Calculated properties

- CdGaSbTe (space group R3m), electrons as charge carriers: r²SCAN+SOC (remark: The undoped crystal's own electrons and holes change the coefficient by 10 μV/K or more up to 10¹⁸ per cm³ at 600 K and up to 10¹⁸ at 900 K, and the second set's often at heavier doping and lower temperature too. Those values hang on the gap, and on giving electrons and holes the same relaxation time. r2SCAN usually makes a gap too narrow. HSE06 gives these bands a gap of 0.41 eV) Seebeck coefficient S at T = 300 K and doping concentration 1e+18 cm⁻³ -97 μV/K, Seebeck coefficient S at T = 300 K and doping concentration 1e+19 cm⁻³ -45 μV/K
- K3Y2ScS6 (space group C2/m): r²SCAN+rVV10 RMS atomic displacement (K, a axis, 298 K) 0.123 Å, rms displacement u_rms of K along [010] at T = 298 K 0.122 Å, u_rms,∥c(K, 298 K) 0.108 Å, RMS atomic displacement (Y, a axis, 298 K) 0.082 Å, rms displacement u_rms of Y along [010] at T = 298 K 0.081 Å, u_rms,∥c(Y, 298 K) 0.091 Å